r2SCAN+rVV10 predicts that the band of the C-C stretch of CH bonded to two C and Ru (mixed with the bend of CH bonded to two C and Ru; the higher in wavenumber of 2 such; 2 modes per cell) at the reacting site after the step O-H* + RuCp2 → O-Ru(C5H5)* + CpH on α-cristobalite SiO2(101) with 4.9 single silanols per nm² (1.6 nm² cell) (remark: not checked against measurements; the product may have lower forms) has an integrated IR absorption intensity per cell, polarised along the surface normal of 0.6 km/mol.